Computed values

monoclinic FrCu₂BrCl₂ (space group P2₁/m) | r²SCAN+rVV10 | electrons per atom (filled shells, Cu 3d): 9.9 | band centre from the valence band top (filled shells, Cu 3d): -1.07 eV | electrons per atom (filled shells, Br 4p): 5.5 | band centre from the valence band top (filled shells, Br 4p): -4.14 eV | electrons per atom (filled shells, Cl 3p): 5.7 | band centre from the valence band top (filled shells, Cl 3p): -3.87 eV
orthorhombic Ho₂Rh₃Sn₅ (space group Cmc2₁) | r²SCAN | states at the Fermi level: 0.39 per eV per atom
triclinic CoV₅O₁₂ (space group P1) | r²SCAN+U | calculated band gap: 0.3 eV
tetragonal Hf₂Ni₂Pd (space group P4/mbm) | r²SCAN | mean Bader charge (Hf): 1.63 e | mean Bader charge (Ni): -1.16 e | mean Bader charge (Pd): -0.96 e
C18H13N3O3 (space group P-1) | r²SCAN+rVV10 | mean Bader charge (C): 0.11 e | mean Bader charge (H): 0.12 e | mean Bader charge (O): -0.74 e | mean Bader charge (N): -0.44 e
orthorhombic VRu₂Ir (space group Ama2) | r²SCAN | formation energy: -0.3 eV per atom
Ba3ScUS6 (space group R-3c) | r²SCAN+rVV10 | electrons per atom (filled shells, Ba 5p): 6.0 | band centre from the valence band top (filled shells, Ba 5p): -13.85 eV | electrons per atom (filled shells, Sc 3d): 1.7 | electrons per atom (filled shells, U 6d): 2.2 | electrons per atom (filled shells, U 5f): 3.1 | band centre from the valence band top (filled shells, U 5f): -0.51 eV
hexagonal Zr₄ZnC₂Sb (space group P6̄m2) | r²SCAN | formation energy: -0.7 eV per atom
trigonal Gd₆NiSi₂S₁₄ (space group P3) | r²SCAN | formation energy: -1.8 eV per atom
Mg3TeSe2 (space group Cc) | r²SCAN+rVV10 | field gradient Vzz (Te): -2.37 ×10²¹ V/m² | field gradient's asymmetry (Te): 0.31
Ba3MnAs3 (space group Cmce) | r²SCAN+rVV10 | volume: 32 Å³ per atom
hexagonal ordered ZnIn₀.₅Ga₄.₅ (space group P6/mmm) | r²SCAN | reflectance (450 nm): 86 % | reflectance (550 nm): 86 % | reflectance (633 nm): 85 % | reflectance (650 nm): 85 %
monoclinic MgBr₂·2H₂O (space group C2/m) | r²SCAN+rVV10 | mean electron effective mass: 0.35 electron masses
tetragonal ThAu₂Ge₂ (space group I4/mmm) | r²SCAN | mean interband ε2 from 800 to 2500 nm: 35
Hf4C2Te (space group R-3m) | r²SCAN | mean Bader basin volume (Hf): 15.8 Å³ | mean Bader basin volume (C): 14.9 Å³ | mean Bader basin volume (Te): 27.3 Å³
monoclinic Ti₃IrGa₂ (space group C2/c) | r²SCAN | formation energy: -0.6 eV per atom